First-principles data

Crystal & Symmetry & Functional & Remark & Result \\
\hline
La2HfIr4Si3 & P-4m2 & DFT (r2SCAN) & - & elastic tensor component C11 252 GPa; elastic tensor component C12 131 GPa; elastic tensor component C13 126 GPa; elastic tensor component C33 234 GPa; elastic tensor component C44 67.2 GPa; elastic tensor component C66 89.2 GPa \\
NaP7 & I4_1/acd, no. 142 & DFT (r2SCAN) & - & elastic tensor component C11 28.6 GPa; elastic tensor component C12 9.8 GPa; elastic tensor component C13 12.9 GPa; elastic tensor component C33 40.4 GPa; elastic tensor component C44 15.1 GPa; elastic tensor component C66 5.7 GPa \\
GaNiPd2 & Fmmm, no. 69 & DFT (r2SCAN) & - & elastic tensor component C11 215 GPa; elastic tensor component C12 159 GPa; elastic tensor component C13 137 GPa; elastic tensor component C22 239 GPa; elastic tensor component C23 152 GPa; elastic tensor component C33 248 GPa \\
Ba12GaS20Si3 & Pm, no. 6 & r2SCAN+rVV10 & - & elastic tensor component C44 23.1 GPa; elastic tensor component C55 20.3 GPa; elastic tensor component C66 25.4 GPa; elastic tensor component C15 1.6 GPa; elastic tensor component C25 0.3 GPa; elastic tensor component C35 1.3 GPa \\
Mg2RuB6 & Pbam & DFT (r2SCAN) & - & elastic tensor component C11 448 GPa; elastic tensor component C12 108 GPa; elastic tensor component C13 92.1 GPa; elastic tensor component C22 406 GPa; elastic tensor component C23 98.7 GPa; elastic tensor component C33 334 GPa \\
BaO8Si2Te & C2/m, no. 12 & DFT (r2SCAN) & - & elastic tensor component C11 111 GPa; elastic tensor component C12 61.0 GPa; elastic tensor component C13 23.6 GPa; elastic tensor component C22 238 GPa; elastic tensor component C23 45.7 GPa; elastic tensor component C33 116 GPa \\
AlMgY4Zn2 & R-3m, no. 166 & DFT (r2SCAN) & - & elastic tensor component C11 118 GPa; elastic tensor component C12 35.8 GPa; elastic tensor component C13 22.2 GPa; elastic tensor component C33 126 GPa; elastic tensor component C44 29.7 GPa; elastic tensor component C14 -13.9 GPa \\
NiSSc2 & Cmcm, no. 63 & DFT (r2SCAN) & - & elastic tensor component C44 58.9 GPa; elastic tensor component C55 75.8 GPa; elastic tensor component C66 43.0 GPa \\
AgCaMg3 & Cmmm, no. 65 & DFT (r2SCAN) & - & elastic tensor component C44 32.9 GPa; elastic tensor component C55 39.4 GPa; elastic tensor component C66 13.6 GPa \\
RbS8V5 & Cm, no. 8 & DFT (r2SCAN) & - & elastic tensor component C44 47.2 GPa; elastic tensor component C55 34.7 GPa; elastic tensor component C66 46.0 GPa; elastic tensor component C15 -0.9 GPa; elastic tensor component C25 7.3 GPa; elastic tensor component C35 12.9 GPa \\
Hg2P2Se6 & C2/c, no. 15 & r2SCAN+rVV10 & - & elastic tensor component C44 8.1 GPa; elastic tensor component C55 5.6 GPa; elastic tensor component C66 19.7 GPa; elastic tensor component C15 -1.6 GPa; elastic tensor component C25 0.5 GPa; elastic tensor component C35 1.3 GPa \\
BiGaO5Sr & C2/c, no. 15 & DFT (r2SCAN) & elastically unstable & elastic tensor component C44 8.7 GPa; elastic tensor component C55 66.9 GPa; elastic tensor component C66 22.6 GPa; elastic tensor component C15 45.4 GPa; elastic tensor component C25 8.9 GPa; elastic tensor component C35 -9.4 GPa \\